Calculated properties

* pristine β-Ga₂O₃(010), Si atom (in C6H16NSi; bonded to 2 H and N, and to 2 O of the surface) of reacted SiH3(NiPr2) (split into C6H16NSi (on Ga and O) and H (on Ga)), adsorbate coverage of 0.73 per nm²: r2SCAN ΔSCF on r2SCAN+rVV10 geometries (remark: its lab check passed, but had no case like this; the surface is metastable, as it has a lower form; other products may be lower) core-level Si 2p3/2 binding energy (from the vacuum level of the adsorbate-free surface, calibrated to one measured line) 107.95 eV
* bare monoclinic HfO2(-111), Si atom (bonded to 2 H and 2 N, and to O of the surface) of intact adsorbed SiH2(NHtBu)2, coverage 0.76 per nm²: PBEsol ΔSCF on r2SCAN+rVV10 geometries (remark: its lab check passed, but had no case like this; at best metastable, as a reacted form is lower) core-level Si 2p3/2 binding energy (from the vacuum level of the adsorbate-free surface, calibrated to one measured line) 106.68 eV
* hydroxylated α-Al2O3(0001), with 15.3 bridging OH per nm², Si atom (in a molecule with no bond to the surface; bonded to N and 3 C) of intact adsorbed SiMe3(NEt2), coverage 0.73 per nm²: r2SCAN ΔSCF on r2SCAN+rVV10 geometries (remark: its lab check passed, but had no case like this) core-level Si 2p3/2 binding energy (from the vacuum level of the adsorbate-free surface, calibrated to one measured line) 105.15 eV
* bare Pd(111), Si atom (bonded to N and 3 C) of intact adsorbed SiMe3(NMe2), coverage 0.95 per nm²: RPBE ΔSCF on r2SCAN+rVV10 geometries (remark: its lab check passed, but had no case like this) core-level Si 2p3/2 binding energy (from the Fermi level, calibrated to one measured line) 100.65 eV
* bare NiSi(010), in the setting Pnma, whose b is the shortest axis, surface Si atom (bonded to 4 Ni and Si, and to Zn of the adsorbate; 0.1 Å below the adsorbate-free surface's top heavy atom) beside intact adsorbed ZnEt2, coverage 0.44 per nm²: PBEsol ΔSCF on r2SCAN+rVV10 geometries (remark: its lab check passed, but had no case like this; the thin slab distorts; the surface is metastable, as it has a lower form; at best metastable, as a reacted form is lower) core-level Si 2p3/2 binding energy (from the Fermi level, calibrated to one measured line) 99.52 eV, core-level Si 2p3/2 binding-energy shift (relative to the substrate's own line) -0.25 eV
* hydroxylated m-ZrO₂(1̄11) at a bridging OH coverage of 4.5 nm⁻², Si atom (bonded to 3 H and Si, and to 2 O of the surface) of intact adsorbed Si2H6, adsorbate coverage of 0.75 per nm²: r2SCAN ΔSCF on r2SCAN+rVV10 geometries (remark: its lab check passed, but had no case like this; a bond of the surface opens) core-level Si 2p3/2 binding energy (from the vacuum level of the adsorbate-free surface, calibrated to one measured line) 104.96 eV
* Ru(0001), with a quarter layer of O in hcp hollows (2×2), Si atom (bonded to 3 O and C) of intact adsorbed (3-aminopropyl)triethoxysilane, coverage 0.57 per nm²: r2SCAN ΔSCF on r2SCAN+rVV10 geometries (remark: its lab check passed, but had no case like this) core-level Si 2p3/2 binding energy (from the Fermi level, calibrated to one measured line) 102.40 eV
* adsorbate-free Si(111) (2×2) surface with adatoms and rest atoms, surface Si atom (bonded to 3 Si, and to C of the adsorbate; 1.0 Å below the adsorbate-free surface's top heavy atom) beside intact adsorbed aniline, adsorbate coverage of 0.65 per nm²: r2SCAN ΔSCF on r2SCAN+rVV10 geometries (remark: the real surface's full reconstruction is left out) core-level Si 2p3/2 binding energy (from the vacuum level of the adsorbate-free surface, calibrated to one measured line) 104.24 eV, core-level Si 2p3/2 binding-energy shift (relative to the substrate's own line) 0.16 eV, initial-state part of the Si 2p3/2 shift (relative to the substrate's own line) 0.07 eV, final-state (screening) part of the Si 2p3/2 shift (relative to the substrate's own line) 0.09 eV
* hydroxylated wurtzite ZnO(101̄0) with 3.0 terminal OH, 3.0 bridging OH and 3.0 H₂O per nm², Si atom (in ClH2Si; bonded to 2 H and Cl, and to O of the surface) of the adsorbed product of the step O-H* + SiH2Cl2 → O-SiH2Cl* + HCl, adsorbate coverage of 0.75 per nm²: PBEsol ΔSCF on r2SCAN+rVV10 geometries (remark: its lab check passed, but had no case like this; the product may have lower forms) core-level Si 2p3/2 binding energy (from the vacuum level of the adsorbate-free surface, calibrated to one measured line) 106.35 eV
* a-Si₃N₄ whose surface holds 4.3 F and 4.3 NH per nm², surface Si atom (bonded to 4 N, and to N of the adsorbate; 1.5 Å below the adsorbate-free surface's top heavy atom) beside intact adsorbed aniline, adsorbate coverage of 0.86 per nm²: HSE06 ΔSCF on r2SCAN+rVV10 geometries (remark: its lab check passed, but had no case like this; one small patch, and a learned potential made the glass; the surface is metastable, as it has a lower form) core-level Si 2p3/2 binding energy (from the vacuum level of the adsorbate-free surface, calibrated to one measured line) 107.10 eV, core-level Si 2p3/2 binding-energy shift (relative to the substrate's own line) 0.01 eV
* clean Pt(111) surface, Si atom (in C6H14NSi; bonded to N, and to 3 Pt of the surface) of reacted SiH3(NiPr2) (split into C6H14NSi (on Pt) and 3 × H (on Pt)), adsorbate coverage of 0.94 per nm²: RPBE ΔSCF on r2SCAN+rVV10 geometries (remark: its lab check passed, but had no case like this; other products may be lower) core-level Si 2p3/2 binding energy (from the Fermi level, calibrated to one measured line) 99.77 eV
* clean (100) surface of TiN, Si atom (bonded to Ti of the surface) of intact adsorbed SiI4, adsorbate coverage of 0.86 per nm²: r2SCAN ΔSCF on r2SCAN+rVV10 geometries (remark: its lab check passed, but had no case like this; partly dissociated, with a bond stretched by over 18%; at best metastable, as a reacted form is lower) core-level Si 2p3/2 binding energy (from the Fermi level, calibrated to one measured line) 99.37 eV